- InNb3 (Cmcm): r²SCAN calculated density 8.718 g cm⁻³, nearest-neighbor distance averaged over all atoms 2.819 Å, length of lattice vector a 6.374 Å, lattice parameter b 9.781 Å, c-axis length 4.809 Å, shortest interatomic distance involving In 2.863 Å
- AuSnTiZn (Pmmm): r²SCAN calculated density 10.22 g cm⁻³, nearest-neighbor distance averaged over all atoms 2.843 Å, length of lattice vector a 4.001 Å, lattice parameter b 4.040 Å, c-axis length 4.312 Å, avg. NN distance at the Sn site (12 neighbors) 2.913 Å
- Y3CuZn3Si2 (P-62m): r²SCAN calculated density 5.763 g cm⁻³, nearest-neighbor distance averaged over all atoms 2.700 Å, length of lattice vector a 6.765 Å, c-axis length 4.235 Å, avg. NN distance at the Cu site (9 neighbors) 2.703 Å
- Ca4Au4Sb3As (Imm2): r²SCAN calculated density 7.738 g cm⁻³, nearest-neighbor distance averaged over all atoms 2.828 Å, length of lattice vector a 4.592 Å, lattice parameter b 16.30 Å, c-axis length 7.964 Å, avg. NN distance at the Sb site (3 neighbors) 2.675 Å
- AsCaCuN (P4/nmm): r²SCAN calculated density 5.106 g cm⁻³, nearest-neighbor distance averaged over all atoms 2.075 Å, length of lattice vector a 3.786 Å, c-axis length 8.739 Å, avg. NN distance at the Cu site (8 neighbors) 2.527 Å
- BaCa2SrTe6Zn2 (Amm2): r²SCAN calculated density 5.050 g cm⁻³, nearest-neighbor distance averaged over all atoms 2.883 Å, length of lattice vector a 11.89 Å, lattice parameter b 4.470 Å, c-axis length 14.87 Å, mean Ba–neighbor distance (6 nearest neighbors) 3.507 Å
- Al2RuW (I4/mmm): r²SCAN calculated density 9.661 g cm⁻³, nearest-neighbor distance averaged over all atoms 2.714 Å, length of lattice vector a 3.838 Å, c-axis length 7.909 Å, avg. NN distance at the Al site (12 neighbors) 2.741 Å
- S2SeSn2Te (P3m1): r²SCAN+rVV10 calculated density 5.386 g cm⁻³, nearest-neighbor distance averaged over all atoms 2.692 Å, length of lattice vector a 3.803 Å, c-axis length 12.50 Å, avg. NN distance at the Sn site (6 neighbors) 2.708 Å
- GaRhF6 (R-3): r²SCAN calculated density 5.130 g cm⁻³, nearest-neighbor distance averaged over all atoms 1.904 Å, length of lattice vector a 4.899 Å, c-axis length 13.39 Å, avg. NN distance at the Ga site (6 neighbors) 1.892 Å
- AsBrSe (P3m1): rev-vdW-DF2 calculated density 5.020 g cm⁻³, nearest-neighbor distance averaged over all atoms 2.699 Å, length of lattice vector a 3.787 Å, c-axis length 6.228 Å, avg. NN distance at the Br site (3 neighbors) 2.855 Å
- body-centered tetragonal In: r²SCAN calculated density 7.276 g cm⁻³ [experimental value: density = 7.3 g/cm³ (face-centred tetragonal, 293.2 K)]
- CaF6NaRb2 (Fm-3m): r²SCAN calculated density 3.336 g cm⁻³, nearest-neighbor distance averaged over all atoms 2.393 Å, length of lattice vector a 8.849 Å, avg. NN distance at the Ca site (6 neighbors) 2.208 Å
- In4NP2Sb (P3m1): r²SCAN calculated density 5.432 g cm⁻³, nearest-neighbor distance averaged over all atoms 2.444 Å, length of lattice vector a 4.110 Å, c-axis length 13.73 Å, In-site bond distance averaged over the first neighbor shell 2.524 Å
- YAuS2 (C2/m): GGA-PBEsol calculated density 5.592 g cm⁻³, nearest-neighbor distance averaged over all atoms 2.379 Å
- CGe2Pb2Si3 (C2): r²SCAN calculated density 6.215 g cm⁻³, nearest-neighbor distance averaged over all atoms 2.210 Å, length of lattice vector a 12.22 Å, lattice parameter b 5.651 Å, c-axis length 5.652 Å, interaxial angle β in the conventional cell 116.1 deg
- BaN2Sn2 (R-3m): r²SCAN+D3(BJ) calculated density 6.867 g cm⁻³, nearest-neighbor distance averaged over all atoms 2.448 Å, length of lattice vector a 3.582 Å, c-axis length 26.29 Å, avg. NN distance at the Ba site (6 neighbors) 2.782 Å
- CuLaSn (P63mc): GGA-PBEsol calculated density 7.506 g cm⁻³, nearest-neighbor distance averaged over all atoms 2.824 Å, length of lattice vector a 4.582 Å, c-axis length 7.815 Å, avg. NN distance at the Cu site (10 neighbors) 3.130 Å
- FLaTe (P4/nmm): r²SCAN calculated density 6.684 g cm⁻³, nearest-neighbor distance averaged over all atoms 2.843 Å, length of lattice vector a 4.324 Å, c-axis length 7.586 Å, avg. NN distance at the Te site (13 neighbors) 3.497 Å
- BaBrO (C2/m): HSE06+D3 calculated density 4.907 g cm⁻³, nearest-neighbor distance averaged over all atoms 2.413 Å, length of lattice vector a 6.998 Å, lattice parameter b 5.751 Å, c-axis length 7.861 Å, interaxial angle β in the conventional cell 93.78 deg
- AlCaGaIn2 (I-4m2): r²SCAN calculated density 4.993 g cm⁻³, nearest-neighbor distance averaged over all atoms 2.907 Å, length of lattice vector a 4.557 Å, c-axis length 11.74 Å, avg. NN distance at the In site (5 neighbors) 2.759 Å
- AlNaS4Sn (I-4): HSE calculated density 2.688 g cm⁻³, nearest-neighbor distance averaged over all atoms 2.353 Å, length of lattice vector a 6.291 Å, c-axis length 9.271 Å, avg. NN distance at the Na site (4 neighbors) 2.795 Å
- InSb2GaAlAs5 (Cm): GGA-PBEsol calculated density 5.187 g cm⁻³, nearest-neighbor distance averaged over all atoms 2.516 Å, length of lattice vector a 20.32 Å, lattice parameter b 4.112 Å, c-axis length 6.377 Å, interaxial angle β in the conventional cell 94.61 deg
- InB4PSb4 (I-4): HSE calculated density 5.963 g cm⁻³, nearest-neighbor distance averaged over all atoms 2.194 Å, length of lattice vector a 8.398 Å, c-axis length 5.339 Å, avg. NN distance at the B site (4 neighbors) 2.242 Å
- RbSe (Immm): r²SCAN calculated density 3.216 g cm⁻³, nearest-neighbor distance averaged over all atoms 2.950 Å, length of lattice vector a 5.210 Å, lattice parameter b 7.077 Å, c-axis length 9.212 Å, avg. NN distance at the Rb site (11 neighbors) 3.884 Å